Calculated properties

According to RPBE//rev-vdW-DF2, the reaction Ir(CH2CHCH2)* → Ir* + CH2CHCH2* on Si-terminated IrSi(011) (axes b < a < c) precovered with 15.3 Si per nm² (1.57 nm² cell) (remark: the surface itself rearranges; an adsorbed state may be short-lived; the layer is metastable; no saddle was found on the path; the top lies below the separated reactants or products) has an energy barrier of the proposed pathway from the adsorbed reactant of 0.33 eV and an energy of the highest point on the proposed reaction path with respect to the isolated adsorbed products of -0.12 eV.
At the PBEsol ΔSCF on HSE06 geometries level, a Zr atom (bonded to 1 H at 2.00 Å and 6 O at 2.05 to 2.21 Å; bonded to the added H; 1.6 Å into the orthorhombic Hf0.5Zr0.5O2 from the interface) at an O vacancy with added H (charge +1; 0.8 Å into the orthorhombic Hf0.5Zr0.5O2 from the interface) in a stack of o-Hf$_{0.5}$Zr$_{0.5}$O$_{2}$(100) on a-SiO$_{2}$ (remark: atoms' shifts narrowly missed their lab check; one small model of the interface; the alloy is an ordered stand-in) shows a Zr 3d chemical shift relative to the same atom in the absence of the defect of 0.48 eV, an initial-state contribution to the Zr 3d core-level shift relative to the same atom without the defect of 0.63 eV and a final-state relaxation contribution to the Zr 3d BE shift vs. the same atom with no defect of -0.15 eV.
According to r²SCAN+rVV10, the band of the Si-O stretch of O bonded to Hf and Si (mixed with the Hf-O stretch of O bonded to Hf and Si; one mode per cell) at the reacting site before the step Hf-O-H* + SiH(NMe2)3 → Hf-O-SiH(NMe2)2* + HNMe2 (earlier: HfCl4 binds at O-H and loses Cl as HCl, then H2O replaces the grafted group's Cl with OH, releasing HCl (three times)) on α-cristobalite SiO$_{2}$(101) with a single-silanol density of 4.9 nm⁻² (1.6 nm² supercell) (remark: not checked against measurements) has an infrared intensity per cell for polarization perpendicular to the surface of 380 km/mol.
At the r²SCAN on HSE06 geometries level, a complex of an Y atom occupying an Al lattice site and a La atom occupying an Al lattice site in alpha-Al$_{2}$O$_{3}$ (charge -1, spin 1/2, about C1 symmetry, nucleus: La with 9 O at 2.18 to 3.06 Å, part of the defect, 3.37 Å from the atom with the most spin) shows a Voronoi spin population of the atom of 0.244 electrons.
According to RPBE on r²SCAN geometries, one impact of a neutral 25 eV Ar atom on Si(111)-OH with 100 % atop coverage of the top Si atoms (θ = 0°, aim point 0.1 Å from the topmost Si atom, impact parameters 0.70 Å to H at 2.1 Å above the top and 0.18 Å to O at 1.7 Å above the top, T = 0 K) (remark: not checked against measurements; a longer run might end differently; one trajectory, not a mean) has a net impact-induced energy change after slab relaxation, counting departed species at rest and taking the unimpacted slab plus free projectile as zero of 4.91 eV.
At the PBEsol on HSE06 geometries level, the Bi–vacancy pair in α-Ge (at the measured lattice, charge -2, spin 1/2, about Cs symmetry, nucleus: Ge with 3 Ge at 2.47 to 2.52 Å, with the most spin, mean of 2 alike) (remark: probably depends on the cell's size; sensitive to the k-mesh; the isotropic part lacks core polarization) shows a ⁷³Ge isotropic HF parameter a of -94.5 MHz and a ⁷³Ge dipolar hyperfine constant T (A∥ = a$_{iso}$ + 2T) of -4.52 MHz.
According to one-shot HSE06 on r²SCAN+rVV10 orbitals and geometries, a free-standing (111) film of 5 cation layers cut from polar orthorhombic (Pca21) ZrO2 (polar axis c, with 1 × (3 O replaced by 2 N) on each face per 46 Å² cell) (remark: not checked against measurements; the k-mesh can miss a band edge) has an electron affinity (EA) based on the bulk conduction band edge, on the face with positive polarisation charge of 1.12 eV.
At the DFT-r2SCAN level, an extra Ar atom in amorphous Ta36Si14N50 (mean over cells, at the most stable site) (remark: a most stable site has a host atom moved to another place, and a lower one may have been missed; a learned potential made the glass) shows a r$_{min}$ from Ar to the host of 2.61 Å and a first-shell coordination number of Ar of 12.
According to rev-vdW-DF2, an ordered monolayer of the thiol C6HF5S (R-SH → RS* + ½ H2, R = pentafluorophenyl) on Ru(0001) (clean surface) (3.17 molecules/nm², 2 per cell) (remark: this kind of calculation missed its lab check; a ring has leant over, and binds through its carbons) has a height of the monolayer's topmost atom above that of the uncoated surface, excluding hydrogen atoms of 5.9 Å.
At the r²SCAN on HSE06 geometries level, a La atom occupying a Hf lattice site in HfO$_{2}$ (Pca2$_{1}$) (charge 0, spin 1/2, about C1 symmetry, nucleus: O with 1 O at 2.08 Å, 2 Hf at 2.09 to 2.10 Å and 1 La at 2.32 Å, with the most spin) (remark: a lower, rearranged state exists; the electron may be partly the host's own; in a test radical the isotropic part was over 25% off the all-electron value) shows an isotropic ¹⁷O hyperfine constant A$_{iso}$ of -80.4 MHz and an anisotropic ¹⁷O hyperfine coupling constant b (A∥ = a + 2b) of -81.0 MHz.
At the optB88-vdW on rev-vdW-DF2 geometries level, an ordered monolayer of the phosphonic acid C4H11O3P (R-PO(OH)2 → RPO3* + H2, R = butyl) on Pt(111) (clean surface) (4.28 molecules/nm², 2 per cell) (remark: not checked against measurements; noisy by about 0.05 eV) shows a work function Φ of the uncoated substrate of 5.99 eV.
According to HSE06 on r²SCAN geometries, a Zn atom (bonded to 4 O; 3.80 Å from the defect) at an O vacancy holding one H (charge -1; as H on metal; the missing O was bonded to 3 Zn; nearest metals Zn at 1.7 Å, Zn at 1.7 Å, Zn at 2.8 Å, Zn at 3.1 Å and In at 3.1 Å) in amorphous indium zinc oxide with an atomic In:Zn ratio of 1:2 (remark: such values missed their lab check; a learned potential made the glass; it may ionize in a larger cell; metals trap two of the electrons, and in HSE06 such forms are almost never as stable as charge +1; includes a lasting rearrangement of the glass) has a ⁶⁷Zn C_Q of -15.3 MHz.
At the r²SCAN+rVV10//rev-vdW-DF2 level, the reaction CoCp(CO)2(g) + 12 H2O(g) → Co(s) + 7 CO2(g) + 29/2 H2(g) (remark: this method missed its lab check, putting depositions too far uphill) shows a reaction energy without zero-point or thermal corrections of 5.05 eV, a Δ$_{r}$G at 200 °C, p$_{i}$ = 1 bar for every gas of -1.53 eV, a Δ$_{r}$G at 300 °C, p$_{i}$ = 1 bar for every gas of -2.38 eV and a Δ$_{r}$G at 400 °C, p$_{i}$ = 1 bar for every gas of -3.27 eV.
At the r²SCAN ΔSCF on r²SCAN+rVV10 geometries level, a Cl atom (in Cl2HSi; bonded to Si) of reacted SiHCl3 (split into Cl2HSi (on Cu and O) and Cl (on Cu)) on clean (111)-oriented Cu$_{2}$O surface (areal coverage of 0.81 per square nanometer) (remark: not checked against measurements; another termination may be more stable; the surface is metastable, as it has a lower form; includes a rearrangement of the slab; other products may be lower; less sure, as electrons probably drifted into a level that the hole pulls down) shows a chemical shift ΔE$_{b}$ of the chlorine 2p3/2 binding energy relative to chlorine bonded to silicon in SiHCl$_{3}$ vapour of -0.98 eV and a final-state component ΔE$_{final}$ of the Cl 2p3/2 shift from Cl bonded to Si in SiHCl$_{3}$ gas of -1.46 eV.
According to r²SCAN ΔSCF, Te on As's site next to a vacancy of As in CuAu-I ordered InGaAs2 (P-4m2) (In and Ga in alternate (001) planes (the real alloy is mostly random), charge 0, atom: Te with 2 Ga at 2.70 Å and 2 In at 2.81 to 3.43 Å, part of the defect) (remark: such values missed their lab check, which had only other elements; one k-point can split like atoms by about 0.3 eV) has a Te 3d core-level binding energy shift relative to substitutional Te on the As site in charge state +1 of -0.56 eV, an initial-state contribution to the Te 3d core-level shift relative to substitutional Te on the As site in charge state +1 of -0.55 eV and a core-hole screening contribution to the Te 3d binding-energy shift with respect to substitutional Te_As with charge +1 of -0.01 eV.
According to RPBE//r²SCAN+rVV10, the etch step *ZnF + *O + HF(g) + HF(g) → *ZnF-F + *O-H + HF(g), where F is shared with Zn and Zn (HF splitting its H-F bond over ZnF and O, with a second HF as the proton's relay) on wurtzite-structure ZnO(10-10) fluorinated with 11.9 F/nm² (before the step the site Zn has bonds of 1.88, 1.93 and 1.99 (to O) and 2.05 Å (to F), 1.34 nm² slab cell) (remark: not checked against measurements; a barrierless path may exist; a higher saddle may lie on the way; the saddle covers only a later part of the step; the saddle may be that of another motion; the surface is metastable, as it has a lower form) has an activation energy relative to the start of the reaction path of 0.07 eV, a transition state energy E$_{TS}$ referenced to the free reactants of -0.59 eV and a max(E$_{later}$ − E$_{earlier}$) over all pairs of states on the reaction pathway, desorption included of 0.48 eV.
According to RPBE//r²SCAN+rVV10, the removal of one surface atom as AlF3(g) on AlN(0001), with three F for every four top Al atoms, after replacing 4.0 N per nm² by 3 F each (1.00 nm² cell) (remark: not checked against measurements; a rebuilt layer, which a real surface needn't reach; an upper bound; the polar slab has an unscreened field) has a lowest removal energy found among the sites, with any ligands supplied by the surface of 1.45 eV.
According to PBEsol ΔSCF on r²SCAN+rVV10 geometries, a C atom (bonded to 2 H, C and In) of intact adsorbed (3-dimethylaminopropyl)dimethylindium on a-InGaZnO$_{4}$ with OH coverage of 6.9 nm⁻² (areal coverage of 0.86 per square nanometer) (remark: its lab check passed, but had no case like this; one small patch, and a learned potential made the glass; the surface is metastable, as it has a lower form; partly dissociated, with a bond stretched by over 18%; a bond of the surface opens) has a binding energy E$_{b}$ of the carbon 1s level with respect to the vacuum level of the surface without adsorbates (calibrated to one measured line) of 288.37 eV.
At the DFT-r2SCAN level, a complex of a S vacancy and a Cl atom occupying a S lattice site in zinc blende ZnS (F-43m) (charge +1, atom: Zn with 2 S at 2.47 Å, 1 Cl at 2.85 Å and 2 Zn at 2.85 Å, 1.5 Å from the defect) shows a net Bader charge on Zn in the ground state of 0.46 e and a Δq$_{Bader}$(Zn) relative to the pristine bulk of -0.48 e.
At the PBEsol on HSE06 geometries level, a complex of a F atom occupying an O lattice site and a F atom occupying an O lattice site in ordered Hf$_{0.5}$Zr$_{0.5}$O$_{2}$ (Pc) (polar orthorhombic phase, Hf and Zr in alternate (001) planes, charge +1, spin 1/2, on the O site with 1 Hf and 2 Zr at a mean 2.11 Å and the O site with 2 Hf and 1 Zr at a mean 2.11 Å, about C1 symmetry, nucleus: Zr with 5 O at 2.13 to 2.22 Å and 2 F at 2.18 to 2.33 Å, with the most spin) (remark: this charge is never the stable one) shows a Voronoi spin population of the atom of 0.381 electrons.
According to BEEF-vdW on rescaled rev-vdW-DF2 geometries, Ni-doped Mo(100) (one substitutional Ni in the topmost layer) (remark: the same calculation in rev-vdW-DF2 missed its lab check on pure metals) has a substitutional formation energy referenced to ferromagnetic solid Ni and to solid Mo of -0.78 eV.
At the CCSD(T)//ωB97X-D3(BJ) level, the gas-phase dissociative ionization e⁻ + Co(CO)(NO)(NCMe) → Co(NO)(NCMe) + CO⁺ + 2 e⁻ (NCMe: acetonitrile) (remark: not checked against measurements; some of this molecule's thresholds have a large triples correction) shows an E$_{th}$ (thermochemical, 0 K) of 15.38 eV.
According to RPBE, O at the Σ5 (001) twist grain boundary in fcc Rh (solute concentration at the boundary of 1 atom/0.72 nm²) (remark: only its sign in r2SCAN was checked against measurements) has a Rice-Wang strengthening energy per solute atom (positive = strengthening, negative = embrittling), solute in its most stable site on either fracture surface of -1.88 eV.
According to r²SCAN+rVV10, HfO$_{2}$ in the tetragonal P42/nmc structure with Sc replacing 6.25% of the cations, charge-balanced by vacancies on 1.56% of the O sites (ε$_{xx}$ = ε$_{yy}$ = 0% referred to the polar phase's (111) plane, this phase's own lowest-energy orientation, one SQS realization, Hf$_{30}$Sc$_{2}$O$_{63}$) (remark: the tetragonal cell is distorted, and is tetragonal only on average) has a mean Sc bond length of 2.131 Å.
At the ωB97M-V/SMD//B3LYP-D4 with no outer waters level, the [Ce(C$_{5}$HF$_{6}$O$_{2}$)(H$_{2}$O)$_{6}$]2+ cation in aqueous media (square antiprismatic, doublet, ligand bound by 2 carbonyl O; ligand, in any protonation state: hexafluoroacetylacetonate) shows a HOMO energy of -9.182 eV, a lowest unoccupied molecular orbital (LUMO) energy (state may be diffuse) of -0.327 eV, a continuum solvation energy of -973.2 kJ/mol and a dipole moment relative to the centre of mass of 28.37 D.
At the transition-state theory on HSE06//r²SCAN+rVV10 with r²SCAN+rVV10's prefactor level, an individual B atom on an uncovered MgO(100) substrate (remark: the same calculation in r2SCAN+rVV10 missed its lab check on barriers) shows a jump rate per path along the easiest diffusion direction at 25 °C of 8.4e-11 s⁻¹, a jump rate per path along the easiest diffusion direction at 100 °C of 3.5e-06 s⁻¹, a jump rate per path along the easiest diffusion direction at 250 °C of 0.67 s⁻¹ and a jump rate per path along the easiest diffusion direction at 400 °C of 580 s⁻¹.
At the RPBE//rev-vdW-DF2 level, dissociation of adsorbed HI into H and I on the mixed Al/Co-terminated (110) surface of CoAl at a precoverage of 3.3 I per nm² (0.91 nm² surface supercell) (remark: not checked against measurements) shows an energy change of the surface reaction, each species adsorbed on its own of -2.38 eV.
At the HSE06 ΔSCF on r²SCAN+rVV10 geometries level, a Cl atom (in Cl4Si2; bonded to Si, and to Ga of the surface; one of 2 alike) of reacted Si2Cl6 (split into Cl4Si2 (on Ga and N) and 2 × Cl (on Ga)) on clean (10-10)-oriented GaN surface (areal coverage of 1.01 per square nanometer) (remark: its lab check passed, but had no case like this; other products may be lower) shows a binding energy E$_{b}$ of the chlorine 2p3/2 level with respect to the vacuum level of the surface without adsorbates (calibrated to one measured line) of 205.24 eV.
At the r²SCAN+rVV10 level, a regular Si-N bond at the nitrogen-treated SiO$_{2}$/4H-SiC interface, polar faces (0.3 Å into the amorphous SiO2 from interface 1, the Si face, (0001), of 4H-SiC against nitrided SiO2, total charge 0, reaction: among the atoms of Si-N + HCl, a step that breaks Si-C and Cl-H and forms Si-Cl, Si-C and N-H) (remark: one path at one site in one model; the reactants have a lower arrangement; not checked against measurements) shows an initial-state energy, E$_{IS}$, with the lone neutral site and HCl in the gas phase as the energy zero of 1.57 eV.
At the DFT-r2SCAN level, Zn-for-W substitution in amorphous Ru$_{46}$W$_{28}$N$_{26}$ (avg. over sites) (remark: not checked against measurements; a learned potential made the glass; only 2 sites gave a value) shows a formation energy of the substitutional atom, bulk Zn and W references of 0.91 eV.
According to rev-vdW-DF2, HCOOH* → HCOO* + H* on Ir(111) with 1.9 hfac ligands per nm² preadsorbed (1.61 nm² cell, hfac: hexafluoroacetylacetonate) (remark: this method missed its lab check on clean surfaces' barriers) has a forward activation barrier from the adsorbed reactant of 0.48 eV and a reverse activation barrier from the separately adsorbed products of 1.07 eV.
At the DFT-r2SCAN level, an O atom (bonded to 1 In and 2 Ga; 2.99 Å from the defect) at an O vacancy holding one H (charge -1; as H on metal; the missing O was bonded to 3 In and 1 Ga; nearest metals In at 1.6 Å, Ga at 1.7 Å, In at 2.4 Å, In at 2.4 Å and Ga at 3.6 Å) in amorphous In-Ga oxide (In:Ga = 1:1) (remark: such values missed their lab check; a learned potential made the glass; metals trap two of the electrons, and in HSE06 such forms are almost never as stable as charge +1) shows a ¹⁷O C_Q of 6.28 MHz and an electric-field-gradient (EFG) asymmetry η of 0.45.